Compound	Theory	Remark	Acceptor level [eV]
WS2, doped with 10^19.87 cm⁻³ Nb, grown at 900 °C with anion share 1	HSE06 with charged-cell correction	-	0.177
Ge, doped with 10^20.44 cm⁻³ Ga, grown at 900 °C	HSE (25% exact exchange in Si, 33% in Ge)	-	0.00983
Ga2O3 co-doped with 10^19.8 cm⁻³ Mg and 10^17.8 cm⁻³ Si and grown at 950 °C with an anion share of 1	our DFT code (r2SCAN)	-	0.385
GeO2 with 45% SnO2, doped with 10^15.6 cm⁻³ Al, grown at 700 °C with anion share 0.9 and 10^0 bar of hydrogen, annealed at 700 °C	VASP (PBEsol with hybrid band edges)	hydrogen from H2 or its compound with the anion, whichever gives it the lower chemical potential	0.632
Cu2O, doped with 10^17.41 cm⁻³ Li and 10^18 cm⁻³ F, grown at 1100 °C with anion share 1 and 10^0 bar of hydrogen, annealed at 490 °C	VASP (PBEsol with hybrid band edges)	hydrogen from H2 or its compound with the anion, whichever gives it the lower chemical potential	0.145
magnesium-doped CuScO2 with a dopant concentration of 10^18 cm⁻³, annealed at 510 °C after growth at 510 °C, an anion share of 0.53, a copper share of 1 and a hydrogen partial pressure of 10^−1.5 bar	HSE06 with PBEsol spin-orbit shift	hydrogen from H2 or its compound with the anion, whichever gives it the lower chemical potential	0.256
AlN, doped with 10^16.2 cm⁻³ Mg and 10^19 cm⁻³ In, grown at 1100 °C with anion share 1 and 10^0 bar of hydrogen	VASP (PBEsol with hybrid band edges)	hydrogen from H2 or its compound with the anion, whichever gives it the lower chemical potential	1.22
AlN:Mg (N_Mg = 10^16 cm⁻³, T_growth = 1100 °C, anion share = 1)	VASP (PBEsol)	-	0.253
GaAs, doped with 10^18.65 cm⁻³ Zn, grown at 900 °C with anion share 0.5	HSE (33% exact exchange) with PBEsol spin-orbit shift	-	0.0236
InSe, doped with 10^17.8 cm⁻³ Cd, grown at 650 °C with anion share 1	HSE06 defect energies with PBEsol spin-orbit shift	-	0.137
magnesium-doped GaN containing 15 mol% AlN, with a dopant concentration of 10^16.2 cm⁻³, after growth in 10^−2 bar of hydrogen at 1050 °C and anion share 1 followed by annealing at 800 °C	VASP (PBEsol)	hydrogen from H2 or its compound with the anion, whichever gives it the lower chemical potential	0.223
zinc-doped GaN containing 32 mol% AlN, with a dopant concentration of 10^15.5 cm⁻³, after growth in 10^0 bar of hydrogen at 800 °C and anion share 0.9 followed by annealing at 800 °C	VASP (PBEsol with hybrid band edges)	hydrogen from H2 or its compound with the anion, whichever gives it the lower chemical potential	1.02